Computed values

## P-doped ZnO (P63mc, 2.78% of Zn sites substituted, 1.2×10²¹ cm⁻³), periodic array of neutral dopants, at the undoped r2SCAN lattice, site symmetry m, no spin-orbit coupling
HSE06 on r2SCAN geometries results
remark: not checked against measurements; another form is close in energy, and other methods may prefer it
calculated center of gravity of the in-gap impurity band relative to the valence-band maximum: 0.74 eV
calculated minimum energy E$_{min}$ of the impurity-derived gap states (vs. VBM): 0.55 eV
calculated upper edge of the in-gap impurity band relative to the VBM: 0.84 eV
in-gap impurity band filling: 100 %
weight of the in-gap impurity states on the P site: 24 %
contribution from the neighbours of P to the impurity band in the band gap: 56 %

## 2H-MoS2 (P63/mmc) with Os on 4.17% of the Mo sites (7.7×10²⁰ cm⁻³), bulk layered crystal, periodic array of neutral dopants, at the undoped r2SCAN+rVV10 lattice, site symmetry mm2, no spin-orbit coupling
LAK on r2SCAN+rVV10 geometries results
remark: not checked against measurements
calculated center of gravity of the in-gap impurity band relative to the valence-band maximum: 0.38 eV
calculated minimum energy E$_{min}$ of the impurity-derived gap states (vs. VBM): 0.25 eV
calculated upper edge of the in-gap impurity band relative to the VBM: 0.45 eV
in-gap impurity band filling: 100 %
weight of the in-gap impurity states on the Os site: 25 %
contribution from the neighbours of Os to the impurity band in the band gap: 11 %

## AlSb (space group F-43m) doped with 5.4×10²⁰ cm⁻³ C occupying 3.12% of the Al sublattice, periodic array of neutral dopants, at the undoped r2SCAN+rVV10 lattice, no spin-orbit coupling
r2SCAN results
remark: not checked against measurements
calculated center of gravity of the in-gap impurity band relative to the valence-band maximum: 0.66 eV
calculated minimum energy E$_{min}$ of the impurity-derived gap states (vs. VBM): 0.27 eV
calculated upper edge of the in-gap impurity band relative to the VBM: 0.75 eV
in-gap impurity band filling: 53 %
weight of the in-gap impurity states on the C site: 16 %
contribution from the neighbours of C to the impurity band in the band gap: 46 %

## GaSb (space group F-43m) doped with 5.5×10²⁰ cm⁻³ N occupying 3.12% of the Sb sublattice, periodic array of neutral dopants, at the undoped r2SCAN+rVV10 lattice, no spin-orbit coupling
LAK on r2SCAN geometries results
remark: not checked against measurements; the doped cell is a semimetal
calculated center of gravity of the in-gap impurity band relative to the valence-band maximum: 0.68 eV
calculated minimum energy E$_{min}$ of the impurity-derived gap states (vs. VBM): 0.00 eV
calculated upper edge of the in-gap impurity band relative to the VBM: 0.92 eV
in-gap impurity band filling: 1 %
weight of the in-gap impurity states on the N site: 7 %
contribution from the neighbours of N to the impurity band in the band gap: 21 %

## substitutionally Sb-doped MgZnO$_2$ (Pmc21), Sb_Mg on 3.12% of the Mg sites, 6.6×10²⁰ cm⁻³, ordered alloy, periodic array of neutral dopants, at the undoped r2SCAN lattice, no spin-orbit coupling
r2SCAN results
remark: not checked against measurements
calculated center of gravity of the in-gap impurity band relative to the valence-band maximum: 0.70 eV
calculated minimum energy E$_{min}$ of the impurity-derived gap states (vs. VBM): 0.64 eV
calculated upper edge of the in-gap impurity band relative to the VBM: 0.72 eV
in-gap impurity band filling: 100 %
weight of the in-gap impurity states on the Sb site: 23 %
contribution from the neighbours of Sb to the impurity band in the band gap: 56 %

## In-site-doped In$_2$O$_3$ (Ia-3) with [Bi]/([Bi] + [In]) = 1.56% (4.8×10²⁰ cm⁻³), periodic array of neutral dopants, site beside 6 O, at the undoped r2SCAN lattice, site symmetry -3, no spin-orbit coupling
TASK on r2SCAN geometries results
remark: not checked against measurements; another form is close in energy, and other methods may prefer it
calculated center of gravity of the in-gap impurity band relative to the valence-band maximum: 1.09 eV
calculated minimum energy E$_{min}$ of the impurity-derived gap states (vs. VBM): 1.04 eV
calculated upper edge of the in-gap impurity band relative to the VBM: 1.10 eV
in-gap impurity band filling: 100 %
weight of the in-gap impurity states on the Bi site: 25 %
contribution from the neighbours of Bi to the impurity band in the band gap: 61 %

## heavily doped InGaZnO$_4$ (R3m) in which 3.1×10²¹ germanium atoms per cm³ replace 25% of the zinc atoms, crystal with Ga and Zn in separate layers, periodic array of neutral dopants, at the undoped r2SCAN lattice, site symmetry m, no spin-orbit coupling
TASK on r2SCAN geometries results
remark: not checked against measurements; the host is distorted throughout the cell; the valence band edge is ill-defined
calculated center of gravity of the in-gap impurity band relative to the valence-band maximum: 1.62 eV
calculated minimum energy E$_{min}$ of the impurity-derived gap states (vs. VBM): 1.07 eV
calculated upper edge of the in-gap impurity band relative to the VBM: 1.80 eV
in-gap impurity band filling: 100 %
weight of the in-gap impurity states on the Ge site: 32 %
contribution from the neighbours of Ge to the impurity band in the band gap: 51 %